an Al0.9375In0.0625N/aluminum nitride heterostructure grown on GaN(0001) was studied in HSE06 + SOC, where its conduction band step from the first layer to the second layer equals 0.409 eV, its calculated energy gap of the first layer equals 4.72 eV and its calculated energy gap of the second layer equals 5.08 eV.

strontium chloride (111)/magnesium silicide (111) was studied in r2SCAN+rVV10 with HSE06 band edges, where its valence band step from the substrate to the film equals -4.60 eV and its conduction band step from the substrate to the film equals 1.51 eV.

InGaAs2(100) [zincblende (110)] covered by gold(110) was studied in r2SCAN+rVV10 with HSE06 band edges (remark: this method failed a lab check: a barrier's change between two metals on one substrate), where its n-type SBH equals 0.163 eV and its p-type SBH equals 0.396 eV.

Fm-3m BaF2(111) on P212121 BaSiO3(001) was studied in r2SCAN+rVV10 with HSE06 band edges, where its valence band step from the substrate to the film equals -1.96 eV and its conduction band step from the substrate to the film equals 0.414 eV.

tellurium dioxide (101) covered by niobium(100) was studied in r2SCAN+rVV10, where its shortest interatomic distance across the interface equals 2.00 Å and its interface dipole potential step ΔV equals -0.360 eV.

Within r2SCAN+rVV10 with HSE06 band edges, MoTe2 on PtS2 is found to have a conduction band step from the bottom layer to the top layer of 0.412 eV.

Within r2SCAN+rVV10 with HSE06 band edges, bismuth niobate (010)/beryllium selenide (110) is found to have a valence band step from the substrate to the film of 0.124 eV and a conduction band step from the substrate to the film of 0.929 eV.

Within r2SCAN+rVV10, palladium diselenide (001) covered by cubic lead titanate (110) is found to have a work of separation of 0.471 J/m2, a shortest interatomic distance across the interface of 2.83 Å and an interface dipole potential step ΔV of 0.443 eV.

Within r2SCAN+rVV10, Nb3B4(001) covered by titanium(10-10) is found to have a work of separation of 4.75 J/m2, a shortest interatomic distance across the interface of 2.56 Å and a Φ(film) − Φ(substrate) of -0.0810 eV.

Within r2SCAN+rVV10, ruthenium(0001) covered by cobalt disilicide (111) is found to have a work of separation of 4.39 J/m2, a shortest interatomic distance across the interface of 2.28 Å and a Φ(film) − Φ(substrate) of 0.0968 eV.

orthorhombic barium titanate (100) covered by B13C2(0001) was studied in r2SCAN+rVV10, where its shortest interatomic distance across the interface equals 1.37 Å and its interface dipole potential step ΔV equals 1.22 eV.

Ba2ZnSb2(010) covered by gold(111) was studied in r2SCAN+rVV10, where its shortest interatomic distance across the interface equals 2.73 Å and its interface dipole potential step ΔV equals 2.74 eV.

Within r2SCAN+rVV10 with HSE06 band edges, chromia(01-12)/cubic zinc sulfide (110) is found to have a valence band step from the substrate to the film of -0.591 eV and a conduction band step from the substrate to the film of 0.550 eV.

cesium auride (110)/arsenic trisulfide (010) was studied in r2SCAN+rVV10 with HSE06 band edges, where its valence band step from the substrate to the film equals 1.65 eV and its conduction band step from the substrate to the film equals 0.0170 eV.

hexagonal zinc sulfide (0001)A [4H polytype] covered by silver(111) was studied in r2SCAN+rVV10 with HSE06 band edges (remark: this method failed a lab check: a barrier's change between two metals on one substrate), where its n-type SBH equals 1.54 eV and its p-type SBH equals 1.90 eV. Measurements on Ag on ZnS find a Schottky barrier for electrons of 1.65 eV (298 K, vacuum-cleaved surface, photoresponse).

Within r2SCAN+rVV10 with HSE06 band edges, AlGaAs2(100) [zincblende (110)]/scandium(III) selenide (001) is found to have a valence band step from the substrate to the film of 0.666 eV and a conduction band step from the substrate to the film of 1.17 eV.

indium disilicate (110) covered by niobium(110) was studied in r2SCAN+rVV10, where its shortest interatomic distance across the interface equals 2.15 Å and its interface dipole potential step ΔV equals 0.545 eV.

FePd on amorphous ZrO2 was studied in r2SCAN with HSE06 band edges (remark: a learned potential made the glass; doubtful), where its p-type SBH equals 3.32 eV.

Within r2SCAN+rVV10, cubic cesium lead bromide (100) covered by SrHg(100) (remark: this method failed a lab check: work of separation) is found to have a work of separation of 0.966 J/m2.

tungsten carbide (10-10) covered by gold(100), fit 3 was studied in r2SCAN+rVV10, where its work of separation equals 2.84 J/m2, its shortest interatomic distance across the interface equals 2.18 Å and its Φ(film) − Φ(substrate) equals -0.361 eV.

Within r2SCAN+rVV10, bismuth oxytelluride (112) covered by NbIr(101) (remark: this method failed a lab check: work of separation) is found to have a work of separation of 2.14 J/m2.

Within r2SCAN+rVV10, iron diarsenide (101) covered by ScRh3(100), fit 2 is found to have a shortest interatomic distance across the interface of 2.28 Å and an interface dipole potential step ΔV of 0.346 eV.

Within r2SCAN+rVV10 with HSE06 band edges, Rb2PtC2(10-10)/magnesium sulfide (100), fit 2 is found to have a valence band step from the substrate to the film of 3.66 eV and a conduction band step from the substrate to the film of 1.31 eV.

antimony selenide (100) covered by Ta4AlC3(0001) was studied in r2SCAN+rVV10 with HSE06 band edges (remark: this method failed a lab check: a barrier's change between two metals on one substrate), where its n-type SBH equals 0.825 eV and its p-type SBH equals 0.516 eV.